Calculated properties

| compound | space group | theory | result |
|---|---|---|---|
| LaYO3 (lanthanum yttriate) | P3m1 | HSEsol | calculated band gap 5.27 eV |
| CdMgSSe | P3m1 | WC | cell volume per atom 25.4 Å³ per atom |